Computed values

We ran r2SCAN on HSE06 geometries on a Pt atom occupying a Si lattice site (Pt_Si) in 4H-CSi in #186 (4H polytype, charge +1, spin 1/2, on the hexagonal site of Si, about Cs symmetry) and found that its net spin on all the C atoms is 0.57 electrons, its net spin on all the Pt atoms is 0.30 electrons and its net spin on all the Si atoms is 0.13 electrons.

We ran DD-PBE0 on HSE06 geometries on a Sc–C defect pair (Sc_Hf–C_O) in monoclinic HfO2 (charge 0, spin 1/2, on the O site with 3 Hf at a mean 2.08 Å, about C1 symmetry) and found that its net spin on all the C atoms is 0.64 electrons, its net spin on all the Hf atoms is 0.10 electrons, its net spin on all the O atoms is 0.25 electrons and its net spin on all the Sc atoms is 0.01 electrons.

We ran HSE on N on C's site next to a vacancy of C in C in Fd-3m (charge 0, spin 1/2, about Cs symmetry) (remark: may be spin-contaminated) and found that its net spin on all the C atoms is 0.98 electrons and its net spin on all the N atoms is 0.02 electrons.